compound  space group  method  ρ [g/cm³]  formation energy with respect to competing phases [meV atom⁻¹]  cohesive energy [eV atom⁻¹]  electronic density of states at the Fermi level N(E_F) [per eV per atom]
hexagonal La₃Ni₂In₃  P6̄2m  DFT-r2SCAN  7.27  96  4.01  0.74